DFT results

With DFT (r2SCAN), we obtain for CO2 in Pna21 a mass density of 3.243 g/cm^3, a mean nearest-neighbor separation of 1.380 angstrom, a lattice parameter a of 4.069 angstrom, a cell parameter along the b axis of 5.515 angstrom, a c-axis lattice parameter of 4.017 angstrom and an average nearest-neighbor distance at the 4-coordinate C site of 1.391 angstrom. In the lab, CO2 (solid, Pa-3) shows a density of 1.56 g/cm³ (solid). With PET-MAD-S 1.6 (machine-learned potential), we obtain for ZrTiMoCu in F-43m an aggregate compressional wave velocity VP of 5.252 km/s, a vt (polycrystal) of 2.731 km/s and a Debye temperature derived from elastic moduli of 358.7 K. Calculations on IrAgCu3 in Cm with DFT (PBEsol) (remark: doubtful: it relaxed to a cell whose proportions differ from the given one's by over 8%) yield a bulk modulus of 189 GPa. With PET-OMAD-S (machine-learned potential), we obtain for BaSnZnSb2 in Cmc21 an atomic volume of 29.7 A^3/atom. Calculations on NiSn2 in Fm-3m with rSCAN (remark: doubtful) yield a D(E) averaged from about 0.2 eV below to about 0.2 eV above EF of 0.373 states/eV per atom and a mean carrier speed at the Fermi energy of 8.623 10⁵ m/s. With r2SCAN+D3(BJ), we obtain for LaH2Br in R-3m (remark: without LO-TO splitting) a top zone-centre optical mode of 1094 cm^-1. With DFT (r2SCAN), we obtain for CaAuLi in Imm2 (using the CaAuAg cell parameters) (remark: without LO-TO splitting) a top zone-centre optical mode of 344 cm^-1. Calculations on VW in Fd-3m with DFT (r2SCAN) yield a resistivity ρ at 300 K of 8.9 micro-ohm cm.